First-principles data

[DFT (PBEsol)] V2MoB6 [P6/mmm]: unit-cell parameter a = 5.219 Å, unit cell dimension c = 3.055 Å
[r2SCAN meta-GGA] stannite Cu2ZnSiTe4 [I-42m], Bi(Zn), 1 in 4: unit-cell parameter a = 6.098 Å, unit cell dimension c = 11.85 Å, mean dopant–neighbour distance over the 4 closest atoms = 3.021 Å, ΔV/V (per-atom volumes) = 3.570 %
[r2SCAN meta-GGA] In5AlP6 [Pmm2], Mg(In) (site 2 of 3), 1 in 10: unit-cell parameter a = 4.098 Å, unit cell dimension b = 12.40 Å, unit cell dimension c = 5.811 Å, mean dopant–neighbour distance over the 4 closest atoms = 2.519 Å, ΔV/V (per-atom volumes) = -0.497 %
[r2SCAN meta-GGA] TaNbMoP3 [Amm2]: unit-cell parameter a = 3.268 Å, unit cell dimension b = 3.289 Å, unit cell dimension c = 17.18 Å, density ρ = 8.321 g/cc, average nearest-neighbor distance ⟨dNN⟩ = 2.501 Å, shortest interatomic contact = 2.482 Å